DFT results

r²SCAN, harmonic gives the mercury antimonide HgSb2 (No. 164) a r2SCAN wavenumber of the lowest Γ-point optical phonon (negative when imaginary) of 58 cm^-1, a r2SCAN wavenumber of the highest optical mode at Γ excluding the non-analytical term of 152 cm^-1, an ω_min at cell-doubling q-points (r2SCAN, negative if imaginary) of 30 cm^-1, a frequency of the leading phonon instability in r²SCAN (negative, 0 if no mode is unstable) of 0 cm^-1, a maximum phonon wavenumber at the r2SCAN level of 166 cm^-1 and a r2SCAN phonon frequency averaged over all modes of 78 cm^-1.
r²SCAN, harmonic gives the barium tin telluride Ba2SnTe3 (No. 15) a r2SCAN wavenumber of the lowest Γ-point optical phonon (negative when imaginary) of -23 cm^-1, a r2SCAN wavenumber of the highest optical mode at Γ excluding the non-analytical term of 121 cm^-1, an ω_min at cell-doubling q-points (r2SCAN, negative if imaginary) of -25 cm^-1, a frequency of the leading phonon instability in r²SCAN (negative, 0 if no mode is unstable) of -25 cm^-1 and a maximum phonon wavenumber at the r2SCAN level of 145 cm^-1.